Simulation summary

We ran r2SCAN on a neutral iron vacancy in Co7Fe (Fm-3m, No. 225) (Fe-rich) and found that its energy of formation is 2.1 eV.

When a magnesium-on-lanthanum substitution in NbLaCa2O6 (R3, No. 146) is calculated with r²SCAN with HSE06 band edges (remark: further charges may be stable), the spectral width of the emission at T = 300 K (e⁻ capture, initial q = 0) is 0.72 eV.

When a molybdenum vacancy in MoSeS (P-3m1, No. 164) is calculated with r²SCAN+rVV10 with HSE06 band edges (remark: further charges may be stable), the E_ZPL (hole capture, initial charge -2) is 0.81 eV, the relaxation energy for hole capture in charge state -2 is 0.10 eV, the average phonon energy for hole capture in charge state -2 is 17 meV, the lower-bound Huang-Rhys factor for capture of a hole by the defect with charge -2 is 5.8, the classical barrier for nonradiative hole capture in charge state -2 is 1.26 eV and the emission maximum assuming radiative hole capture by a center of charge -2 is 0.71 eV.

When Mn3SrBr8 (R-3m, No. 166) is calculated with HSE06, the calculated monolayer band gap is 4.48 eV.

We ran HSE06 on a titanium-on-aluminum substitution in YAG (Al5Y3O12) (Ia-3d, No. 230) (site 16a at 0 0 0) and found that its donor level (+/0) above E_v is 4.10 eV, its donor level (+/0) below E_c is 2.21 eV, its acceptor level (0/-) above E_v is 6.07 eV and its acceptor level (0/-) below E_c is 0.24 eV.

When the (11-20) surface of wurtzite BP (P63mc) (ending in BP over BP, from the bulk band edges) is calculated with r2SCAN, the conduction band minimum below the vacuum level is 3.8 eV.

We ran HSE06 on a phosphorus self-interstitial in B1 LaP (remark: further charges may be stable) and found that its triple donor level (3+/2+) above E_v is 0.13 eV, its triple donor level (3+/2+) below E_c is 0.00 eV, its double donor level (2+/+) above E_v is 0.13 eV, its double donor level (2+/+) below E_c is 0.00 eV, its donor level (+/0) above E_v is 0.13 eV and its donor level (+/0) below E_c is 0.00 eV.

We ran r²SCAN+rVV10 on a dilute solid solution of zinc in HgTe (F-43m, No. 216) (remark: it replaces Hg) and found that its solution enthalpy at the solid solubility limit is 0.10 eV and its solute-induced volume change is -14.4 Å³ per solute atom.